DFT results

Calculations on ordered Ge0.2Si0.8C (I-4, tetragonal) with DFT-PBE (remark: doubtful) yield an electron effective mass m* of 0.30 m₀.

With DFT (LDA), we obtain for an isolated sheet of SSn (biaxially strained in plane by +0.75%) (remark: doubtful) an electron effective mass m* of 0.16 m₀.

With DFT-PBE, we obtain for ScGa4AlN6 (P3m1) an electron effective mass m* of 0.21 m₀.

With PBE+D3(BJ), we obtain for Na2GeO2 (P212121) an electron effective mass m* of 1.38 m₀.

Calculations on ordered CuCl0.25I0.75 (Cm, monoclinic) with DFT-PBE yield an electron effective mass m* of 0.16 m₀.

With DFT-PBE, we obtain for MgTe3Zn2 (Imm2, orthorhombic) (ε_biax = +1% in the (001) plane) an electron effective mass m* of 0.11 m₀.

Calculations on ZrSnO4 (C2) with LAK yield an electron effective mass m* of 0.69 m₀.

Calculations on Au3O2Rb (P-3m1, trigonal) with DFT-PBE yield an electron effective mass m* of 1.29 m₀.

Calculations on ordered Sc0.75In0.25N (R-3m, rhombohedral) (under uniaxial strain of +1.6% in the [0001] direction) with DFT-PBEsol yield an electron effective mass m* of 0.41 m₀.

Calculations on PbSnPSb (R3m) with revPBE+D3(BJ) yield an electron effective mass m* of 0.36 m₀.

With GLLB-SC, we obtain for ordered Ge1.5Si1.5N4 (R3, rhombohedral) (ε_biax = -4.5% in the (0001) plane) an electron effective mass m* of 0.36 m₀.

Calculations on GeO6Ti2 (C222, orthorhombic) with DFT-PBE (remark: doubtful) yield an electron effective mass m* of 1.59 m₀.

With GFN1-xTB (tight binding), we obtain for Mo2S4Se2W (Cm, monoclinic) (uniaxial strain ∥ [010]: +1.5%, transverse dimensions constant) (remark: doubtful) an electron effective mass m* of 0.87 m₀.

Calculations on O5SnW (Pmc2_1, orthorhombic) (ε_biax = +0.8% in the (100) plane) with DFT-PBE yield an electron effective mass m* of 0.79 m₀.

With PBE+D3(BJ), we obtain for Cl2Zn (R-3m, rhombohedral) an electron effective mass m* of 0.37 m₀.

With GLLB-SC, we obtain for Pb6S5Se (C2/m, monoclinic) (ε_biax = +1.5% in the (010) plane) an electron effective mass m* of 0.20 m₀.